Computed values

## beta-gallium oxide, Hf_Ga-Zn_Ga associate, charge +1, spin 1/2, on the Ga site with 4 O at a mean 1.84 Å and the Ga site with 6 O at a mean 2.00 Å, about C1 symmetry, nucleus: Ga with 6 O at 1.92 to 2.06 Å, 2.02 Å from the atom with the most spin
r2SCAN on HSE06 geometries results
remark: the sign means little, as η is near 1
⁶⁹Ga quadrupolar coupling constant C_Q: 9.56 MHz

## wurtzite GaN in P63mc, Mn on Ga's site next to P on N's site, charge +2, spin 1, about C3v symmetry, nucleus: Ga with 4 N at 1.93 to 1.95 Å, 5.77 Å from the atom with the most spin, mean of 6 alike
HSE06 results
⁶⁹Ga quadrupolar coupling constant C_Q: -5.99 MHz
η: 0.33
Voronoi spin population of the atom: 0.001 electrons